1. InGa5TlSb7 (indium gallium thallium antimonide) (R3m): HSE12s calculated band gap 0.00 eV
2. HfIrSn intermetallic (F-43m): DFT-HSE06 (remark: doubtful: it includes the strain energy of another functional's geometry) formation energy -0.86 eV/atom
3. Au2GeS4Si (Fmm2): DFT (LDA) (remark: doubtful) mean electronic relative permittivity 11.12, long-wavelength refractive index (mean over directions) 3.335
4. Cs2RbInF4 (cesium rubidium indium fluoride) (P2/m): DFT-r2SCAN (remark: doubtful) hole mass (harmonic mean over directions) 1.697 m_e
5. hexagonal vanadium disilicide: DFT-PBEsol (remark: without LO-TO splitting) highest zone-center phonon frequency 427 cm-1
6. Ca4CdTe5 (calcium cadmium telluride) (I4/mmm): DFT-PBEsol lowest optical phonon at the zone centre (negative if imaginary) -25.86 cm⁻¹
7. CSi2SrTa2 (P4/mmm): DFT-HSE06 bulk modulus 147 GPa
8. ScIn2AlN4 (scandium indium aluminum nitride) (I-4): DFT-PBEsol hole mass (harmonic mean over directions) 3.613 m_e, shear modulus (Hill average) 58.42 GPa, Young's modulus (Hill average) 155.5 GPa, elastic constant C11 195.3 GPa, elastic constant C12 131.0 GPa
9. Cs2SiP2 (Ibam), on the lattice of Cs2GeP2: DFT-PBEsol (remark: without LO-TO splitting) highest zone-center phonon frequency 448 cm-1
10. NaLi3ZrSe4 (sodium lithium zirconium selenide) (P-43m): DFT-PBEsol volume 27.2 Å³/atom
11. C2Ge3Si3 (Cm): DFT-HSE06 volume 15.4 Å³/atom
12. Mg2CdZnO4 (R-3m), at 15 GPa: DFT-PBEsol lowest optical phonon at the zone centre (negative if imaginary) 105.6 cm⁻¹, mean lattice thermal conductivity at 300 K 13.27 W/(m K), lattice thermal conductivity across the c axis at 300 K 15.22 W/(m K), lattice thermal conductivity along the c axis at 300 K 9.368 W/(m K), mean lattice thermal conductivity at 300 K with a single isotope of each element 13.79 W/(m K)